Crystal, Case, Theory, Remark, "Energy of the transition state less that on the clean surface, both relative to the gas [eV]"
reaction MoO(PhEt)* → Mo(PhEt)* + O* on Mo(321) precovered with 13.2 O per nm², "1.67 nm² cell, PhEt: ethylbenzene", RPBE//rev-vdW-DF2, "the layer has a lower arrangement that the search missed; the barrier may be too high, as the path starts above the reactants' lowest state; the clean surface was searched harder than the layer; it binds differently on the clean surface", 1.99
step HCOOH* → CHOH* + O* on p-cymene-precovered Ru(0001) (0.6 p-cymene/nm²), "1.59 nm² cell, cymene: p-cymene", r²SCAN+rVV10//rev-vdW-DF2, the same calculation in rev-vdW-DF2 missed its lab check on clean surfaces' barriers; the clean surface's cell may differ in width, -0.03
reaction Co(Me-amd)2* → Co(CH3NC(CH3)NCH2)(Me-amd)* + H* on Co/Si-terminated CoSi(100) precovered with 5.1 CH3 per nm², "1.56 nm² cell, Me-amd: N,N'-dimethylacetamidinate", r²SCAN+rVV10//rev-vdW-DF2, "the same calculation in rev-vdW-DF2 missed its lab check on clean surfaces' barriers; the clean surface was searched harder than the layer; the slab's lower magnetic state isn't used; may be bound too weakly, as this method favours another spin; it binds differently on the clean surface", 2.59
Ir(CH₂CHCH₂)₃* dissociation into Ir(CH₂CHCH₂)₂* and CH₂CHCH₂* on O-precovered Ir(111) (5.0 O/nm²), lateral cell area: 1.61 nm², optB88-vdW//rev-vdW-DF2, the same calculation in rev-vdW-DF2 missed its lab check on clean surfaces' barriers; DFT didn't follow the whole path; the clean surface's value is doubtful; it binds differently on the clean surface, -0.10